First-principles data

N2 S1 Zr2 in P6₃/mmc, No. 194, (112̄0) face, 5.4 Å film
functional: DFT (LDA)
electron affinity: 5.07 eV

hcp Ge in P63/mmc, (0001) surface, 12.5 Å film
functional: DFT-PBEsol
surface energy: 0.61 J/m²
experimental value: Ge (Fd-3m): surface energy = 1.06 J/m² ({111} implied)